[PBEsol] Sr2P2S6 (space group P2_1/c, no. 14), element: P: average ³¹P isotropic shielding = 170 ppm, site-to-site variation in ³¹P NMR shielding = 0 ppm
[r²SCAN-L] SiPN3 (space group P2_1, no. 4): average ³¹P isotropic shielding = 335 ppm, site-to-site variation in ³¹P NMR shielding = 0 ppm